{"compound": "Q³ α-cristobalite SiO2(101) surface (4.9 SiOH nm⁻²)", "system": "band of the O-H stretch of OH bonded to Hf (one mode per cell) at the reacting site after the step Hf-O-H* + TiCl4 → Hf-O-TiCl3* + HCl (earlier: HfCl4 binds at O-H and loses Cl as HCl, then H2O replaces the grafted group's Cl with OH, releasing HCl (three times)), computational cell 1.6 nm² in area", "method": "GGA-PBEsol", "remark": "such values missed their lab check in r2SCAN+rVV10; the product may have lower forms", "harmonic vibrational frequency [cm^-1]": 3754}